DFT results

compound & symmetry & theory & remark & formation enthalpy [eV/atom] \\
\hline
Li2PdIn & F-43m & WC & - & -0.50 \\
monoclinic PbSnGe$_{2}$ & Cc & PBEsol & - & 0.17 \\
Mg3V2O8 & R-3m & LAK & doubtful: it includes the strain energy of another functional's geometry & -2.75 \\
triclinic PtSe$_{5}$SF$_{2}$ & P1 & rev-vdW-DF2 & - & -0.45 \\
orthorhombic Pt$_{2}$Ni$_{3}$Co$_{5}$ & Amm2 & optPBE-vdW & doubtful: it includes the strain energy of another functional's geometry & 0.01 \\
trigonal ordered WSe$_{1.2}$Te$_{0.8}$ & P$\bar{3}$m1 & rev-vdW-DF2 & doubtful: it includes the strain energy of another functional's geometry & -0.05 \\
Sc7BiO4S8 & I4mm & HSE06 & doubtful: it includes the strain energy of another functional's geometry & -2.28 \\
rhombohedral Al$_{2}$Co$_{5}$V & R$\bar{3}$m & HSE06 & doubtful: it includes the strain energy of another functional's geometry & -0.21 \\
rhombohedral Sn$_{3}$Cd$_{2}$S$_{3}$Se$_{2}$ & R$\bar{3}$m & PBEsol & - & -0.46 \\
trigonal ordered Mg$_{0.25}$Zn$_{0.75}$S & P3m1 & PET-OMat-S (machine-learned potential) & - & -0.96 \\
monoclinic PtTaS$_{2}$Se$_{2}$ & P2/m & HSE06+D3(BJ) & doubtful: it includes the strain energy of another functional's geometry & -0.61 \\
trigonal Mo$_{2}$SnSe$_{8}$ & P$\bar{3}$m1 & TPSS & doubtful: it includes the strain energy of another functional's geometry & 0.04 \\